First-principles data

Task: estimate the HSE06 + SOC result for In0.625Ga0.375As/In0.3125Al0.6875As on In0.375Al0.625As(001).
Answer: electron barrier from the first layer into the second 0.872 eV, hole barrier from the first layer into the second 0.405 eV, calculated first layer's gap 0.557 eV and calculated second layer's gap 1.83 eV